Na2ZrS3 (C2/m), temperature: 300, bands: hse06, carriers: holes, doping: 19 | strained cells' levels (r²SCAN, without spin-orbit coupling) | valence-band deformation potential: 1.8 eV